| compound | space group | case | functional | remark | result | expt. |
|---|---|---|---|---|---|---|
| K2SnAs2 | Ibam, no. 72 | - | DFT-PBEsol | doubtful | average electronic part of the relative permittivity 7.129; static refractive index n(0) averaged over directions 2.670 | - |
| FrRb2Ag3Sb2 | R-3m, no. 166 | - | DFT-PBEsol | doubtful | average electronic part of the relative permittivity 8.381; static refractive index n(0) averaged over directions 2.895 | - |
| rock-salt RbF | - | - | DFT-PBEsol | - | average electronic part of the relative permittivity 2.143; static refractive index n(0) averaged over directions 1.464; optical anisotropy Δn (ne − no) 0.000 | electronic permittivity 1.95 (square of refractive index, labelled sodium D line), refractive index 1.396 (at 589 nm, 298 K) |
| Tl3AsS3 | R3m, no. 160 | (0001) in-plane biaxial strain of -1.6% | DFT-PBEsol | doubtful | average electronic part of the relative permittivity 11.76; static refractive index n(0) averaged over directions 3.430 | - |
| CuAu-ordered Ga2PAs | P-4m2 | -2% biaxial strain in the (001) plane | DFT-PBEsol | doubtful: the k-mesh, or the interpolation on it, may be too coarse | average electronic part of the relative permittivity 11.96 | - |
| RbKHfCl6 | I-4 | - | HLE16 | - | average electronic part of the relative permittivity 2.440; static refractive index n(0) averaged over directions 1.562; optical anisotropy Δn (ne − no) -0.001 | - |
| XeBr2 | I4/mmm | - | SG4 | - | average electronic part of the relative permittivity 2.444; static refractive index n(0) averaged over directions 1.563; optical anisotropy Δn (ne − no) 0.421 | - |
| LiSr2AgP2 | P-6m2 | - | DFT-PBEsol | doubtful | average electronic part of the relative permittivity 10.94; static refractive index n(0) averaged over directions 3.307 | - |
| InGa2Al2P5 | I-4m2, no. 119 | (001) in-plane biaxial strain of -1.5% | DFT-PBEsol | doubtful | average electronic part of the relative permittivity 9.769; static refractive index n(0) averaged over directions 3.126 | - |
| Li2SnTe3 | Imm2 | - | DFT-PBEsol | doubtful | average electronic part of the relative permittivity 8.400; static refractive index n(0) averaged over directions 2.898 | - |
| Ba2Ag2ZnO2S2 | I4/mmm | - | DFT-PBEsol | doubtful | average electronic part of the relative permittivity 7.068; static refractive index n(0) averaged over directions 2.659 | - |
| alpha-quartz SiO2 | P3121 | - | PBEsol+D3(BJ) | - | average electronic part of the relative permittivity 2.488; static refractive index n(0) averaged over directions 1.577; optical anisotropy Δn (ne − no) 0.010 | electronic permittivity 2.4 (α-quartz), refractive index 1.544 (quartz, at 589 nm, birefringent), size of the birefringence 0.0091 (quartz, single crystal, at 589 nm, positive uniaxial) |
| half-Heusler HfPtPb | - | - | DFT-PBEsol | doubtful | average electronic part of the relative permittivity 19.74; static refractive index n(0) averaged over directions 4.443 | - |
| HfTiNi2Si2 | R3m | - | DFT-PBEsol | doubtful | average electronic part of the relative permittivity 20.64; static refractive index n(0) averaged over directions 4.543 | - |
| Mg2AgAlSe4 | I-42m, no. 121 | - | EV93 | - | average electronic part of the relative permittivity 5.100; static refractive index n(0) averaged over directions 2.258 | - |
| BaAlGeH | P3m1, no. 156 | +1.5% uniaxial deformation along [0001] | DFT-PBEsol | doubtful | average electronic part of the relative permittivity 15.10; static refractive index n(0) averaged over directions 3.885 | - |